{"compound": "trigonal Nb₃Mo₃Al₂C₄", "space_group": "P3m1", "method": "r2SCAN", "density of states N(E) averaged over approximately E_F ± 0.4 eV [states/eV per atom]": 0.524}
{"compound": "Sc4AgAl3", "space_group": "Pmmm", "system": "neutral Al vacancy (site 1 of 2), 32-atom cell", "method": "HSE06", "density of states N(E) averaged over approximately E_F ± 0.4 eV [states/eV per atom]": 0.511}
{"compound": "Ca2ZnGa7", "space_group": "P-4m2", "system": "neutral Ga-on-Ca antisite, 30-atom cell", "method": "TASK", "density of states N(E) averaged over approximately E_F ± 0.4 eV [states/eV per atom]": 0.213}
{"compound": "orthorhombic BaVO₂H", "space_group": "Pmmm", "system": "F(O), 1-in-12 replacement", "method": "PBEsol", "remark": "doubtful", "density of states N(E) averaged over approximately E_F ± 0.4 eV [states/eV per atom]": 0.397, "spin polarization near E_F [%]": 40.00, "total magnetic moment per cell [Bohr magnetons]": 8.488, "highest spin moment of any atom [Bohr magnetons]": 1.548}
{"compound": "rhombohedral La₈Ge₃Se₅", "space_group": "R3̄m", "system": "P(Se) (site 1 of 3), 1-in-10 replacement", "method": "r2SCAN", "density of states N(E) averaged over approximately E_F ± 0.4 eV [states/eV per atom]": 0.260}
{"compound": "monoclinic Mo₂ReS₅Te", "space_group": "Cm", "method": "HSE06+D3(BJ)", "density of states N(E) averaged over approximately E_F ± 0.4 eV [states/eV per atom]": 0.229}
{"compound": "tetragonal Ti₂Al₅", "space_group": "I4/mmm", "system": "neutral Alᵢ, 35-atom supercell", "method": "TPSS", "density of states N(E) averaged over approximately E_F ± 0.4 eV [states/eV per atom]": 0.647}
{"compound": "orthorhombic ZrNbMo", "space_group": "Imma", "system": "W(Mo), x_W = 25%", "method": "optB88-vdW", "density of states N(E) averaged over approximately E_F ± 0.4 eV [states/eV per atom]": 1.053}
{"compound": "monoclinic Ti₄GaGe₇", "space_group": "C2", "system": "neutral Ga(Ge) (site 5 of 5), 48-atom supercell", "method": "PBEsol", "density of states N(E) averaged over approximately E_F ± 0.4 eV [states/eV per atom]": 0.306}
{"compound": "orthorhombic TaW₃S₄Se₄", "space_group": "Imm2", "system": "neutral Se(S) (next to 1 Ta and 2 W), 24-atom supercell", "method": "r2SCAN", "density of states N(E) averaged over approximately E_F ± 0.4 eV [states/eV per atom]": 0.255}
{"compound": "tetragonal Sr₂RhCoSi₂", "space_group": "P4̄m2", "method": "vdW-DF", "density of states N(E) averaged over approximately E_F ± 0.4 eV [states/eV per atom]": 0.558}
{"compound": "tetragonal Ba₂Ta₅O₉", "space_group": "P4/mmm", "method": "LDA", "density of states N(E) averaged over approximately E_F ± 0.4 eV [states/eV per atom]": 0.158}
{"compound": "triclinic Ta₂AgF₁₂", "space_group": "P1̄", "method": "HSE12s", "density of states N(E) averaged over approximately E_F ± 0.4 eV [states/eV per atom]": 0.188}
{"compound": "Pt2Ni3", "space_group": "Pm", "method": "r2SCAN", "density of states N(E) averaged over approximately E_F ± 0.4 eV [states/eV per atom]": 0.877, "spin polarization near E_F [%]": -55.80, "highest spin moment of any atom [Bohr magnetons]": 1.006}
{"compound": "tetragonal YCu₂Sb₂S₂O₄", "space_group": "I4/mmm", "system": "P(S), 1-in-8 replacement", "method": "r2SCAN+D3(BJ)", "density of states N(E) averaged over approximately E_F ± 0.4 eV [states/eV per atom]": 0.263}
{"compound": "CsCl-type IrAl", "system": "Zr(Ir), 1-in-16 replacement", "method": "LDA", "density of states N(E) averaged over approximately E_F ± 0.4 eV [states/eV per atom]": 0.457}
{"compound": "cubic IrCo₂Ga", "space_group": "F4̄3m", "system": "Mn(Co) (next to 4 Co and 4 Ir), x_Mn = 25%", "method": "PBEsol", "density of states N(E) averaged over approximately E_F ± 0.4 eV [states/eV per atom]": 0.827, "spin polarization near E_F [%]": -17.36, "total magnetic moment per cell [Bohr magnetons]": 7.762, "highest spin moment of any atom [Bohr magnetons]": 3.080}
{"compound": "hexagonal Ti₃SiN₂", "space_group": "P6₃/mmc", "system": "neutral V(Ti) (3-fold site), 48-atom supercell", "method": "PBEsol", "density of states N(E) averaged over approximately E_F ± 0.4 eV [states/eV per atom]": 0.394}
{"compound": "InAl5N3P3", "space_group": "P3m1", "system": "neutral P vacancy (next to 1 Al and 3 In), 48-atom cell", "method": "r2SCAN", "density of states N(E) averaged over approximately E_F ± 0.4 eV [states/eV per atom]": 0.079}
{"compound": "trigonal TiPt₃Te₈", "space_group": "P3̄m1", "method": "optPBE-vdW", "density of states N(E) averaged over approximately E_F ± 0.4 eV [states/eV per atom]": 0.512}
{"compound": "hexagonal BaAu₂Sn", "space_group": "P6₃/mmc", "system": "In(Sn), 1-in-8 replacement", "method": "r2SCAN", "density of states N(E) averaged over approximately E_F ± 0.4 eV [states/eV per atom]": 0.458}
{"compound": "tetragonal Ca₂Au₄AgGa₃", "space_group": "P4̄m2", "system": "neutral V(Ga) (8-fold site), 30-atom supercell", "method": "PBEsol", "density of states N(E) averaged over approximately E_F ± 0.4 eV [states/eV per atom]": 0.401}
{"compound": "tetragonal VPd₉Sn₂", "space_group": "P4/mmm", "system": "In(Sn), 1-in-4 replacement", "method": "r2SCAN", "density of states N(E) averaged over approximately E_F ± 0.4 eV [states/eV per atom]": 0.521, "spin polarization near E_F [%]": 29.16, "highest spin moment of any atom [Bohr magnetons]": 1.579}
{"compound": "rhombohedral Pd₂Sn₄Sb", "space_group": "R3̄m", "method": "r2SCAN", "density of states N(E) averaged over approximately E_F ± 0.4 eV [states/eV per atom]": 0.425}
{"compound": "NiAs-type TiS", "system": "Sb(Ti), 1-in-18 replacement", "method": "PBEsol", "density of states N(E) averaged over approximately E_F ± 0.4 eV [states/eV per atom]": 0.603}
{"compound": "hexagonal Zr₅Pt₃", "space_group": "P6₃/mcm", "method": "MS-PBEl", "density of states N(E) averaged over approximately E_F ± 0.4 eV [states/eV per atom]": 0.991}
{"compound": "tetragonal Al", "space_group": "I4/mmm", "system": "Ir(Al), x_Ir = 3.12%", "method": "HSE06", "density of states N(E) averaged over approximately E_F ± 0.4 eV [states/eV per atom]": 0.342}
{"compound": "Hf2MoGe2", "space_group": "P4/mbm", "method": "optB86b-vdW", "density of states N(E) averaged over approximately E_F ± 0.4 eV [states/eV per atom]": 0.342}
{"compound": "orthorhombic Nb₂B₃", "space_group": "Cmcm", "system": "Zr(Nb) (7-fold site), x_Zr = 25%", "method": "vdW-DF2", "density of states N(E) averaged over approximately E_F ± 0.4 eV [states/eV per atom]": 0.278}
{"compound": "orthorhombic Fe₂Pt₃Ni₃", "space_group": "Pmmm", "system": "neutral Pt(Fe), 32-atom supercell", "method": "SOGGA", "density of states N(E) averaged over approximately E_F ± 0.4 eV [states/eV per atom]": 0.988, "spin polarization near E_F [%]": -41.90, "total magnetic moment per cell [Bohr magnetons]": 34.6, "highest spin moment of any atom [Bohr magnetons]": 3.105}
{"compound": "Cr4Al13Si4", "space_group": "I-4m2", "system": "Sn substituting for Si, 1 in 8", "method": "r2SCAN", "density of states N(E) averaged over approximately E_F ± 0.4 eV [states/eV per atom]": 0.315, "spin polarization near E_F [%]": 5.82, "total magnetic moment per cell [Bohr magnetons]": 4.614, "highest spin moment of any atom [Bohr magnetons]": 0.863}
{"compound": "ZrTe", "space_group": "P-6m2", "system": "W substituting for Zr, 1 in 18", "method": "PBEsol", "density of states N(E) averaged over approximately E_F ± 0.4 eV [states/eV per atom]": 0.391}